The 30° Shockley partial dislocation in BN [F-43m] (slip vector 1/6⟨112⟩ on (111), dislocation line ∥ ⟨110⟩, minimum-energy core of those found, 12 Å between the two cores of the dipole) was studied in r2SCAN meta-GGA (remark: not checked against measurements; the cell has little or no gap, so it may not be converged), where its E$_{c}$ at r$_{0}$ = b, B/N core average equals 0.638 eV/Å and its total energy per unit length of dislocation line, E$_{core}$ + E$_{el}$ + E$_{SF}$, B/N core average equals 1.485 eV/Å.
The 1/2⟨110⟩ dislocation of edge character in Cu [Fm-3m] (1/2⟨110⟩(111) slip system, dislocation line along ⟨112⟩, dipole array with a core–core distance of 22 Å) was studied in DFT (PBEsol) (remark: not checked against measurements; includes a splitting whose width the cell sets), where its E$_{c}$ at r$_{0}$ = b equals 0.067 eV/Å.
The 30° Shockley partial dislocation in GaAs [F-43m] (Burgers vector 1/6⟨112⟩, line along ⟨110⟩, glide plane (111), core structure: glide set, with its core atoms paired along the line, dipole array with cores 19 Å apart) was studied in r2SCAN meta-GGA (remark: not checked against measurements), where its E$_{c}$ at r$_{0}$ = b, As/Ga core average equals 0.140 eV/Å, its total energy per unit length of dislocation line, E$_{core}$ + E$_{el}$ + E$_{SF}$, As/Ga core average equals 0.401 eV/Å, its prelogarithmic factor Kb²/4π equals 0.131 eV/Å and its ΔV/L, averaged over the As and Ga cores equals 1.7 Å³/Å.
Within r2SCAN meta-GGA, the perfect screw dislocation in BP [F-43m] (Burgers vector 1/2⟨110⟩, line along ⟨110⟩, core structure: glide set, reconstructed with a double period, dipole array with cores 16 Å apart) (remark: not checked against measurements) is found to have an E$_{c}$ at r$_{0}$ = b of 0.814 eV/Å, a dislocation line energy (core + elastic) of 1.710 eV/Å, a prelogarithmic factor Kb²/4π of 0.862 eV/Å and a volume change per unit length of dislocation of 2.3 Å³/Å.
The 90° basal-plane Shockley partial in AlN [P6$_{3}$mc] (b = 1/3⟨1-100⟩, line direction ⟨11-20⟩, slip plane (0001), lowest-energy core structure found, dislocation dipole array with core separation 14 Å) was studied in r2SCAN meta-GGA (remark: not checked against measurements; a split core, whose energy depends on the cell), where its E$_{c}$ at r$_{0}$ = b, Al/N core average equals 0.886 eV/Å and its total energy per unit length of dislocation line, E$_{core}$ + E$_{el}$ + E$_{SF}$, Al/N core average equals 1.575 eV/Å.
Within r2SCAN meta-GGA, the perfect 0° (screw) dislocation in Si [Fd-3m] (Burgers vector 1/2⟨110⟩, line along ⟨110⟩, core structure: shuffle set, in the middle of a six-membered ring, dipole array with cores 19 Å apart) (remark: not checked against measurements) is found to have an E$_{c}$ at r$_{0}$ = b of 0.590 eV/Å, a dislocation line energy (core + elastic) of 1.097 eV/Å, a prelogarithmic factor Kb²/4π of 0.483 eV/Å and a volume change per unit length of dislocation of 0.1 Å³/Å.
The 1/2⟨110⟩{001} edge dislocation in CdTe [F-43m] (slip vector 1/2⟨110⟩ on (001), dislocation line ∥ ⟨110⟩, minimum-energy core of those found, 23 Å between the two cores of the dipole) was studied in r2SCAN meta-GGA (remark: not checked against measurements; the cell has little or no gap, so it may not be converged; depends a little on where the elastic correction puts the line; the crystal between the cell's cores is strongly sheared), where its E$_{c}$ at r$_{0}$ = b, Cd/Te core average equals 0.288 eV/Å.
The 71° mixed dislocation with Burgers vector 1/2⟨111⟩ in Fe [Im-3m] (1/2⟨111⟩(110) slip system, dislocation line along ⟨111⟩, dipole array with a core–core distance of 21 Å) was studied in RPBE (remark: not checked against measurements), where its E$_{c}$ at r$_{0}$ = b equals 0.323 eV/Å, its dislocation line energy (core + elastic) equals 0.948 eV/Å, its prelogarithmic factor Kb²/4π equals 0.320 eV/Å and its volume change per unit length of dislocation equals 4.4 Å³/Å.